Computed values

## polar orthorhombic HfO2 (space group 29) with cation-site Er at 6.25% and compensating O vacancies on 1.56% of the O sublattice, (111) epitaxial film, +2% biaxial strain, alloy modeled by one Hf30Er2O63 SQS
LDA results
remark: not checked against measurements
cell parameter a: 5.231 Å
lattice parameter b: 5.033 Å
unit-cell dimension along the c axis: 5.059 Å

## Ta at the Σ9 (221)[1-10] symmetric tilt grain boundary in fcc Cu, substituting for Cu, 5.21 solute atoms per nm²
r2SCAN results
remark: the solute changed the boundary's structure
minimum Ta-Ta internuclear distance: 2.53 Å
minimum Ta-Cu distance: 2.75 Å
q_Bader(Ta solute): 0.85 e
grain boundary expansion relative to the clean boundary, measured along the boundary normal: 0.21 Å

## a-HfO2 with an areal fluorine density of 6.7×10¹⁴ cm⁻², reaction Hf(acac)* + F* + Sn(acac)2(g) → Hf(acac)2* + SnF(acac)(g) at a top Hf atom (originally bonded to 5 F and 1 O), simulation cell with a 1.19 nm² cross-section parallel to the surface
rev-vdW-DF2//r²SCAN+rVV10 results
remark: not checked against measurements; a state may be metastable; crowded by its periodic images; one patch of a glass that a learned potential made; the surface is metastable, as it has a lower form
ligand uptake energy (negative = exothermic): -0.23 eV

## the gas-phase ligand exchange Ni(CH2CHCH2)Cp + AlCl3 → Ni(CH2CHCH2)Cl + AlCpCl2
CCSD(T)//ωB97X-D3(BJ) results
remark: not checked against measurements; a large T1 diagnostic
H(products) − H(reactants) at 298 K: 130.6 kJ/mol

## polar orthorhombic (Pca21) HfO2 with Zr on 50% of the cation sites, stress-free, one quasi-random Hf16Zr16O64 cell, uniform polarization reversal through the tetragonal structure
LDA results
remark: the same calculation in r2SCAN+rVV10 missed its lab check; real films switch at far lower fields
intrinsic coercive field from the maximum slope of the switching path, forward: 14.8 MV/cm
intrinsic switching field from the maximum slope of the energy path, backward: 14.8 MV/cm

## gaseous SiF3(OPh), name: trifluoro(phenoxy)silane
ωB97M-V//ωB97X-D3(BJ) results
remark: the ion is at best metastable
Si 3s character of the added electron's orbital in the geometry-optimised anion: 32 %
Si 3p character of the added electron's orbital in the geometry-optimised anion: 26 %
F 2p character of the added electron's orbital in the geometry-optimised anion: 12 %
O 2p character of the added electron's orbital in the geometry-optimised anion: 10 %
C 2p character of the added electron's orbital in the geometry-optimised anion: 6 %
share of the attached electron's orbital in the relaxed anion not accounted for by the isolated atoms' occupied shells: 10 %

## gaseous MoCl(CO)5, name: pentacarbonylchloromolybdenum
binary-encounter-Bethe (BEB) theory on Hartree-Fock orbitals with an ωB97M-V threshold results
remark: not checked against measurements; Hartree-Fock's electronic state may differ from DFT's
electron-impact TICS at 10 eV: 0.262 Å²
electron-impact TICS at 12 eV: 0.989 Å²
electron-impact TICS at 15 eV: 2.73 Å²
electron-impact TICS at 20 eV: 5.71 Å²
electron-impact TICS at 30 eV: 12.0 Å²
electron-impact TICS at 50 eV: 17.8 Å²

## As–I bond cleavage on electron attachment to gas-phase AsI giving I⁻ and neutral As
CCSD(T)//ωB97X-D3(BJ) results
remark: not checked against measurements
thermodynamic threshold energy at 0 K: -1.03 eV

## surface reaction C2H5_ads → CH3CH_ads + H_ads on single-crystal Ir(111)
RPBE//rev-vdW-DF2 results
activation energy from the adsorbed reactant: 0.45 eV

## amorphous In-Ga-Zn-O (In:Ga:Zn = 10:1:1), H atom (of a hydroxyl; nearest O at 0.980 and 2.09 Å; its O has Zn at 2.16 Å (which has 4 O), In at 2.31 Å (6 O), In at 2.34 Å (6 O)) at interstitial H (charge -1; as a hydroxyl; nearest metals Zn at 2.5 Å, In at 2.6 Å, In at 2.6 Å, In at 3.0 Å and In at 3.3 Å)
HSE06 on r²SCAN geometries results
remark: such values missed their lab check, which had only other elements; a learned potential made the glass; it may ionize in a larger cell; metals trap two of the electrons, and in HSE06 such forms are almost never as stable as charge +1
²H quadrupolar coupling constant (C_Q): 0.258 MHz
quadrupolar asymmetry: 0.07

## gas-phase reaction Hf(OMe)4 + NH3 → Hf(NH2)(OMe)3 + MeOH
PBE0-D3(BJ) results
remark: not checked against measurements; the saddle lies below the separated products; the barrier from the reactants' complex may be much higher
apparent enthalpy barrier of the single step at 298 K, relative to infinitely separated reactants: 30.4 kJ/mol
entropy of activation at 298 K and 1 bar (elementary step, from separated reactants): -144 J/(mol K)

## TiN (100), bare, reaction C6H18NSi2* + H2 → SiMe3(NHSiMe3) + H* at a full inhibitor layer of hexamethyldisilazane (bound by SiMe3(NHSiMe3) → Si2C6H18N* + ½ H2; 1.7 per nm²), cell footprint 1.78 nm²
r²SCAN+rVV10 results
zero-point energy correction to the transition-state energy relative to the separated reactants: 0.09 eV

## the gas-phase reaction Ru(OAc)3 → Ru(OAc)2 + OAc
r²SCAN-D4//PBE0-D3(BJ) results
remark: not checked against measurements
bond dissociation enthalpy at 298 K: 321.0 kJ/mol

## monoclinic As2Se3 [P21/c], interstitial Si
r²SCAN+rVV10 results
nearest-neighbour Si–Se distance, charge state +2: 2.27 Å
nearest-neighbour Si–Se distance, charge state 0: 2.27 Å

## polar orthorhombic (Pca21) HfO2 with N on 3.12% of the anion sites and compensating vacancies on 1.56% of the O sites, stress-free Hf32O61N2 supercell, uniform polarization switching through the Pbcm phase, oxygen passing through the cation planes
r²SCAN+rVV10 results
V‡ per cation site: 32.59 Å^3
calculated electronic band gap (at the transition state): 3.16 eV

## InGaZnO4 in the amorphous state, O atom (neighbours Ga at 1.96 Å (which has 6 O), In at 2.10 Å (6 O), In at 2.14 Å (5 O); 2.59 Å from the defect) at interstitial H (charge -1; as H on metal; nearest metals In at 1.8 Å, In at 1.8 Å, Ga at 2.7 Å, Ga at 3.1 Å and In at 3.2 Å)
HSE06 ΔSCF on r²SCAN geometries results
remark: not checked against measurements; a learned potential made the glass; usually not the lowest form at this charge; without the cell's charged background, about 0.2 eV higher per unit of positive charge
O 1s BE shift vs. mean O BE of the defect-free film: -1.06 eV

## Si(001)-(2×1):H surface (termination intact outside the sites involved), band of the Si-Cl stretch of Cl bonded to Si (mixed with the motion of the slab's own bonds; one mode per cell) at the reacting site after the step BCl3(g) → BCl2* + Cl* (at the two atoms of one dimer (bare Si and bare Si)), cell covering 2.4 square nanometres
PBEsol results
remark: not checked against measurements; the product may have lower forms
out-of-plane IR intensity per cell: 17 km/mol

## α-cristobalite SiO2(101) (4.9 single silanols per nm²) with adsorbed GeH2, adsorbed as the whole molecule, 0.61 per square nanometre
r²SCAN+rVV10 results
remark: this method missed its lab check; at best metastable, as a reacted form is lower in r2SCAN+rVV10
adsorption energy (negative if bound): -0.99 eV

## orthorhombic Si2Ti [Fddd], freestanding 1.85 nm (010) film, a < b < c, 27 atomic layers, both surfaces Si-terminated and cut 0.72 Å above the next Ti layer, T = 300 K, transport along [100], projected onto atomic spheres
r2SCAN results
relative contribution of atomic layer 7 from the top (silicon) to the ballistic conductance: 1.0 %
relative contribution of atomic layer 8 from the top (titanium) to the ballistic conductance: 8.3 %
relative contribution of atomic layer 9 from the top (silicon) to the ballistic conductance: 0.9 %
relative contribution of atomic layer 10 from the top (silicon) to the ballistic conductance: 0.8 %
relative contribution of atomic layer 11 from the top (titanium) to the ballistic conductance: 8.4 %
relative contribution of atomic layer 12 from the top (silicon) to the ballistic conductance: 0.9 %

## second intermediate in the aqueous cleavage of the Si-O bond of Si(OH)2F-OSiH3 (a cluster model of SiO2) by acid hydrolysis with H3O⁺, 4 further explicit waters, etchant at 1 mol/L, associative path; at this point: adduct
ωB97M-V/SMD//B3LYP-D4 results
bond order (Wiberg) of the Si–O linkage to the departing fragment: 0.68
q_IAO(central Si): 1.93 e
net atomic charge of the leaving O from IAO population analysis: -1.03 e

## reaction WH(Cp)* → W(Cp)* + H* on W(110)
harmonic transition-state theory on RPBE//rev-vdW-DF2 results
log10 kf(200 °C) in s⁻¹: 9.2
log10 kf(300 °C) in s⁻¹: 9.9
log10 kf(400 °C) in s⁻¹: 10.5
log10(k_rev/s⁻¹) at 300 °C, per site at unit coverages: 10.0

## amorphous In-Ga-Zn-O (In:Ga:Zn = 5:1:6), O atom (bonded to 1 In and 2 Zn at 2.00 to 2.05 Å), no defects, quench #4
r2SCAN results
remark: such values missed their lab check; a learned potential made the glass
nuclear quadrupole coupling constant C_Q of ¹⁷O: -4.01 MHz
quadrupolar asymmetry: 0.51

## single water molecule incorporated molecularly or as two hydroxyl groups in amorphous indium gallium zinc oxide (In:Ga:Zn = 4:1:1), at a site beside a void where it rests at charge 0 as two hydroxyls, with O bonded to In at 2.25 Å, In at 2.28 Å, In at 2.46 Å, and O bonded to In at 2.30 Å, In at 2.36 Å, In at 2.43 Å, In at 2.55 Å, Fermi level at the conduction band minimum, against water vapour
HISS results
remark: a learned potential made the glass; not checked against measurements, and a related check on crystals missed; without dispersion; one site in one model
formation energy of the defect in the 0 charge state: -1.88 eV

## gas-phase dissociative electron attachment e⁻ + Ta(NtBu)Br → Ta(NtBu)⁻ + Br
PBE0-D3(BJ)//ωB97X-D3(BJ) results
remark: not checked against measurements; a ground state's spin is unsure
thermodynamic threshold energy at 0 K: 3.44 eV